Ni₂CuIn (P4/mmm) by PBEsol -> frequency of the lowest Γ-point optical mode (negative values denote imaginary frequencies) 125.4 cm-1
NiCu₇ (I4/mmm) by PBEsol -> frequency of the lowest Γ-point optical mode (negative values denote imaginary frequencies) 136.4 cm-1
CO₂ (Pnma), at p = 2 GPa by rev-vdW-DF2 (remark: doubtful: the pseudopotential, basis or grid may have caused an error) -> frequency of the lowest Γ-point optical mode (negative values denote imaginary frequencies) -125.6 cm-1
MgAgZn₂Te₄ (Ama2) by PET-OMat-S (machine-learned potential) -> frequency of the lowest Γ-point optical mode (negative values denote imaginary frequencies) 28.31 cm-1
Ca₂SrCuO₄ (Cmmm) by SevenNet-l3i5 (machine-learned potential) -> frequency of the lowest Γ-point optical mode (negative values denote imaginary frequencies) -173.8 cm-1
FeCo₂PtNi₄ (Pmmm) by EAM (force field) -> frequency of the lowest Γ-point optical mode (negative values denote imaginary frequencies) 115.2 cm-1
ZnCu₂GeSe₄ (I4̄) by PET-OMat-S (machine-learned potential) -> frequency of the lowest Γ-point optical mode (negative values denote imaginary frequencies) 60.31 cm-1
C₂N₂O₆S₂ (C2/c), at p = 3 GPa by HSE06+D3(BJ) -> frequency of the lowest Γ-point optical mode (negative values denote imaginary frequencies) 68.33 cm-1
CaSnTeO₆ (P312) by PBEsol -> frequency of the lowest Γ-point optical mode (negative values denote imaginary frequencies) 123.2 cm-1, direction-averaged optical dielectric constant 3.616, direction-averaged n(0) 1.902, linear birefringence (e-ray index minus o-ray index) -0.185
V₂ZrTiSi₄ (Pm) by PET-OMAD-S (machine-learned potential) -> frequency of the lowest Γ-point optical mode (negative values denote imaginary frequencies) 160.1 cm-1
Co₄Fe₃Pd (P6̄m2) by MACE-MPA-0 (machine-learned potential) -> frequency of the lowest Γ-point optical mode (negative values denote imaginary frequencies) 82.62 cm-1
MgGeTe₂ (P4/mmm) by PET-OMAD-S (machine-learned potential) -> frequency of the lowest Γ-point optical mode (negative values denote imaginary frequencies) -52.87 cm-1
TiNbAl6 (Cmmm) by PBEsol -> frequency of the lowest Γ-point optical mode (negative values denote imaginary frequencies) 129.2 cm-1
FePt3Pd8 (P2/m) by PET-OMat-S (machine-learned potential) -> frequency of the lowest Γ-point optical mode (negative values denote imaginary frequencies) 56.61 cm-1
Ir₅Co₇ (P3m1) by MACE-MPA-0 (machine-learned potential) (remark: not the ground state) -> frequency of the lowest Γ-point optical mode (negative values denote imaginary frequencies) 29.70 cm-1
TaWMo₂S₈ (P3m1) by rVV10 -> frequency of the lowest Γ-point optical mode (negative values denote imaginary frequencies) 16.67 cm-1
Mg₂ZrPbO₆ (R3) by PBEsol -> frequency of the lowest Γ-point optical mode (negative values denote imaginary frequencies) 157.3 cm-1, direction-averaged optical dielectric constant 4.972, direction-averaged n(0) 2.230, linear birefringence (e-ray index minus o-ray index) -0.049
AgZn₂InSe₄ (Pm) by PET-OMat-S (machine-learned potential) -> frequency of the lowest Γ-point optical mode (negative values denote imaginary frequencies) 21.01 cm-1
La5YSb6 (C2/m) by PET-MAD-S 1.6 (machine-learned potential) -> frequency of the lowest Γ-point optical mode (negative values denote imaginary frequencies) 61.22 cm-1
W₂MoPt (R3̄m) by PBEsol -> frequency of the lowest Γ-point optical mode (negative values denote imaginary frequencies) -45.11 cm-1
Pt₃AgCu₂Al₂ (Pmmm) by EAM (force field) (remark: doubtful: it relaxed to a cell whose proportions differ from the given one's by over 8%) -> frequency of the lowest Γ-point optical mode (negative values denote imaginary frequencies) 77.71 cm-1
Mg₄Sn₃GeP₈ (P1) by PET-MAD-S 1.6 (machine-learned potential) -> frequency of the lowest Γ-point optical mode (negative values denote imaginary frequencies) 64.17 cm-1
Ti₂CrIr₂NiAl₂ (P4̄m2) by PET-OMat-S (machine-learned potential) -> frequency of the lowest Γ-point optical mode (negative values denote imaginary frequencies) 109.0 cm-1
C₂₂H₁₄N₂ (P2₁/c), at p = 4.5 GPa by HSE06+D3(BJ) -> frequency of the lowest Γ-point optical mode (negative values denote imaginary frequencies) 58.99 cm-1
C₂H₂N₆O₄ (P2₁/c), at p = 3 GPa by rVV10 -> frequency of the lowest Γ-point optical mode (negative values denote imaginary frequencies) 47.71 cm-1
Mg2PbZnSe4 (Pm) by PET-OMAD-S (machine-learned potential) -> frequency of the lowest Γ-point optical mode (negative values denote imaginary frequencies) 23.96 cm-1
Anh-B (Mg₁₄Si₅O₂₄), +2% isotropic strain within the (001) plane by PBEsol -> frequency of the lowest Γ-point optical mode (negative values denote imaginary frequencies) 101.9 cm-1
RbLiSe (P4/nmm), -2.4% uniaxial strain parallel to [100] by rev-vdW-DF2 -> frequency of the lowest Γ-point optical mode (negative values denote imaginary frequencies) 64.67 cm-1
GeAs₂S₂Te₂ (Imm2) by PET-OMAD-S (machine-learned potential) -> frequency of the lowest Γ-point optical mode (negative values denote imaginary frequencies) -135.9 cm-1
hexagonal close-packed Mg by LDA -> frequency of the lowest Γ-point optical mode (negative values denote imaginary frequencies) 128.6 cm-1
Mg₂SiSe₄ (Fd3̄m) by PET-OMat-S (machine-learned potential) -> frequency of the lowest Γ-point optical mode (negative values denote imaginary frequencies) 70.27 cm-1
Sn2ZrO4 (P42/mbc) by r2SCAN+D3(BJ)-ATM -> frequency of the lowest Γ-point optical mode (negative values denote imaginary frequencies) 50.62 cm-1, direction-averaged optical dielectric constant 5.072, direction-averaged n(0) 2.252